Computed values

Within optB88-vdW, the (0 0 1) CdS surface (space group P4₂/mnm) (film 10.4 angstroms in thickness) is found to have a valence band maximum below the vacuum level of 6.00 eV. In experiments on CdS (P63mc), the ionisation energy is 7.21 eV.

Within OFR2, the (1 0 0) CsBi₂F₇ surface (space group Cmmm) (film 14.5 angstroms in thickness) is found to have a valence band maximum below the vacuum level of 6.36 eV.

the (0 1 0) Cs₂WO₂F₄ surface (space group C2/m) (film 6.1 angstroms in thickness) was studied in PBEsol, where its valence band maximum below the vacuum level equals 5.42 eV.

Within SCAN+rVV10, the (100) surface of Ba2MgAs2 (space group Cmc21) (6.8 Å film) is found to have a valence band maximum below the vacuum level of 3.29 eV.

the (112̄0) ordered InP₀.₅As₀.₂₅Sb₀.₂₅ surface (space group P3m1) (film 4.3 angstroms in thickness) was studied in HISS, where its valence band maximum below the vacuum level equals 5.98 eV.

Within HISS, a neutral Zr antisite on the Ti site (ZrTi) in a sheet of ordered Zr₀.₂₅Ti₀.₇₅Se₂ (calculated in a cell of 36 atoms) is found to have a valence band maximum below the vacuum level of 5.95 eV.

the (1 1 0) zinc-blende ZnPo surface (film 20.0 angstroms in thickness) was studied in r2SCAN, where its valence band maximum below the vacuum level equals 4.87 eV.

A sheet of TeSe₂ (space group C2) (5L) was studied in HSE06+D3, where its valence band maximum below the vacuum level equals 5.51 eV.

A sheet of rhombohedral As₂Te₃ (1 layer thick) was studied in rVV10, where its valence band maximum below the vacuum level equals 5.10 eV.

the (0 1 0) Na₅InO₄ surface (space group Pmmn) (film 11.4 angstroms in thickness) was studied in r2SCAN+D4, where its valence band maximum below the vacuum level equals 3.75 eV.

Within HSE06, the (1 0 0) In₂GeSTe₂ surface (space group I4mm) (film 8.4 angstroms in thickness) (remark: doubtful: this k-mesh is coarse for a metal) is found to have a valence band maximum below the vacuum level of 4.58 eV.

Within HSE06, the (1 1 0) Ba₂Hf₃O₈ surface (space group C2/m) (film 17.1 angstroms in thickness) is found to have a valence band maximum below the vacuum level of 5.84 eV.

Within r2SCAN, the (110) surface of LiC2HO2 (space group P-1) (8.9 Å film) is found to have a valence band maximum below the vacuum level of 6.81 eV.

the (112̄0) ordered AlP₀.₇₅As₀.₂₅ surface (space group P3m1) (film 3.9 angstroms in thickness) was studied in PBEsol, where its valence band maximum below the vacuum level equals 5.93 eV.

Within r2SCAN, the (1 1 0) Ba₃ZnN₂O surface (space group P4/mmm) (film 11.5 angstroms in thickness) is found to have a valence band maximum below the vacuum level of 2.35 eV.

Within r2SCAN+D3(BJ)-ATM, a sheet of ordered WSe₁.₅Te₀.₅ (space group P2/m) (2L) is found to have a valence band maximum below the vacuum level of 4.69 eV.

the (1 0 1) Cs₂TeCl₄I₂ surface (space group I4/mmm) (film 6.3 angstroms in thickness) was studied in HISS+SOC, where its valence band maximum below the vacuum level equals 6.39 eV.

the (0 0 1) orthorhombic CsO₄I surface (film 7.2 angstroms in thickness) was studied in r2SCAN+rVV10, where its valence band maximum below the vacuum level equals 7.70 eV.

The (10-10) surface of PbSnS2 (space group P-3m1) (11.9 Å film) was studied in PBEsol (remark: doubtful: the cells may differ in a second way, such as a distortion that only some of them made, so their differences needn't come from the stated change), where its valence band maximum below the vacuum level equals 4.79 eV.

A sheet of Mo2S2SeTe (space group Pm) (3 layers) was studied in rVV10 (remark: doubtful), where its valence band maximum below the vacuum level equals 4.10 eV.

the (1 0 0) Ag₂SiSe₃ surface (space group Cmc2₁) (film 18.0 angstroms in thickness) was studied in r2SCAN, where its valence band maximum below the vacuum level equals 5.58 eV.

the (112̄0) ordered In₀.₂Ga₀.₈P₀.₂Sb₀.₈ surface (space group R3m) (film 4.3 angstroms in thickness) was studied in r2SCAN, where its valence band maximum below the vacuum level equals 5.18 eV.

The (11-20) surface of Hg3ZnSe2Te2 (space group R3m) (11.0 Å film) was studied in r2SCAN, where its valence band maximum below the vacuum level equals 5.31 eV.

Within PBEsol, the (0001) ErH₃O₃ surface (space group P6₃/m) (film 7.0 angstroms in thickness) (remark: not the ground state) is found to have a valence band maximum below the vacuum level of 4.51 eV.

Within LDA, the (1 1 0) GaAl₂P₃ surface (space group C222₁) (film 10.4 angstroms in thickness) is found to have a valence band maximum below the vacuum level of 5.71 eV.

the (112̄0) ordered Mg₀.₄Cd₀.₆S₀.₆Se₀.₄ surface (space group R3m) (film 8.3 angstroms in thickness) was studied in BEEF-vdW, where its valence band maximum below the vacuum level equals 6.12 eV.

Within mBEEF, the (11-20) surface of KHS (space group R3m) (9.8 Å film) is found to have a valence band maximum below the vacuum level of 5.27 eV.

Within MVS, a sheet of GeO (space group Imm2) (1 layer) is found to have a valence band maximum below the vacuum level of 6.40 eV.

A sheet of Sn₂TeS₆ (space group P3̄1m) (4L) was studied in r2SCAN+D3(BJ) (remark: doubtful: the cell may not be fully relaxed), where its valence band maximum below the vacuum level equals 6.10 eV.

A (100) film of TaAsO₅ (thickness ≈ 10 Å, indices referred to the ordered cell, Se substituted for the outermost O) was studied in PBEsol, where its valence band maximum below the vacuum level equals 5.47 eV.

Within r2SCAN+rVV10, a sheet of TiMn₂S₆ (space group C2/m) (2L) is found to have a valence band maximum below the vacuum level of 5.93 eV.

Within PBEsol, the (11-20) surface of BaCdOPo (space group P63mc) (8.9 Å film) is found to have a valence band maximum below the vacuum level of 4.55 eV.